| Crystal | Space group | Functional | Remark | net magnetic moment μ [μB per atom] |
|---|---|---|---|---|
| Hf3CoSi3 | C2/m | r2SCAN | - | 0.00 |
| Ti3SnO8 | P2 | r2SCAN | - | 0.00 |
| tetragonal YPm<sub>2</sub>Si<sub>2</sub> | #127 | r2SCAN | 4f moments left out; the magnetic order is undecided | 0.12 |
| orthorhombic OsTa | #51 | r2SCAN | - | 0.00 |
| ε-Ti<sub>2</sub>N | - | r2SCAN | - | 0.00 |
| TaNbO4 | C2/m | r2SCAN | - | 0.00 |
| FeCo6Ga3 | P21/m | r2SCAN | - | 1.12 |
| monoclinic Ti<sub>5</sub>Te<sub>8</sub> | #12 | r2SCAN | - | 0.00 |
| AlMn<sub>2</sub>B<sub>2</sub> MAB phase | - | rev-vdW-DF2 | - | 0.00 |
| Ti6N5 | C2/m | r2SCAN | - | 0.00 |
| tetragonal AlCu<sub>2</sub>BSe<sub>4</sub> | #82 | r2SCAN | - | 0.00 |
| orthorhombic CoY<sub>3</sub> | #62 | r2SCAN | - | 0.00 |
| LuNi2B2C | I4/mmm | r2SCAN | - | 0.00 |
| Zr2Ge2SbTe | P4mm | r²SCAN+rVV10 | - | 0.00 |
| cubic TaBaO<sub>3</sub> | #221 | PBEsol | - | 0.00 |
| tetragonal Zn<sub>2</sub>AsI | #122 | r²SCAN+rVV10 | - | 0.00 |